Calculated properties

TaVW$_4$ in P4/mmm
functional: MACE-MPA-0 (machine-learned potential)
bulk elastic modulus: 321 GPa